Simulation summary

formula & space group & case & method & remark & result \\
\hline
Sn5S6Se4 & C2/m & - & rVV10 & - & lowest Γ-point phonon frequency excluding acoustic modes (imaginary reported as negative) 34.37 1/cm \\
RbUO3 & Pm-3m & Cs substituting for Rb, 1 in 7 & r²SCANh & doubtful & calculated maximum gap around the Fermi energy 2.602 eV \\